Within PET-OMat-S (machine-learned potential), Cu2AuIn2 (P3m1) is found to have a formation energy of -0.07 eV per atom.
W2Mo2Si7Ge (I4mm) was studied in r2SCAN, where its formation energy equals -0.33 eV per atom.
Within HSE06, CsVTe2 (C2/c) is found to have a formation energy of -0.92 eV per atom.
ZrPt5Sb (P4/mmm) was studied in r2SCAN, where its formation energy equals -0.77 eV per atom.
Within r2SCAN+D4, InAl3N3P (P3m1) (remark: doubtful: it includes the strain energy of another functional's geometry) is found to have a formation energy of -0.84 eV per atom.
Within PET-OMat-S (machine-learned potential), Hg4Zn3Se2Te5 (R3m) is found to have a formation energy of -0.29 eV per atom.
Within LDA, Ga7P5As2 (R3m) (remark: doubtful: it includes the strain energy of another functional's geometry) is found to have a formation energy of -0.38 eV per atom.
ScHfCu4 (P4/mmm) was studied in SOGGA, where its formation energy equals -0.19 eV per atom.
MgAl4As4Se (R3m) was studied in PET-OMAD-S+D3(BJ) (machine-learned potential), where its formation energy equals -0.50 eV per atom.
InGa2AlAs4 (Amm2) was studied in PBEsol, where its formation energy equals -0.30 eV per atom.
Hf2V3Pt (R-3m) was studied in vdW-DF-C09 (remark: doubtful: it includes the strain energy of another functional's geometry), where its formation energy equals -0.45 eV per atom.
Zn3Ge5 (R-3m) was studied in PBEsol, where its formation energy equals 0.21 eV per atom.